DFT results

r2SCAN predicts that rhombohedral Ir₃RuO₈ (R3̄, no. 148) has an alloy formation enthalpy from the Pa3̄ parent compounds RuO₂ and IrO₂ of -5.126 meV atom⁻¹.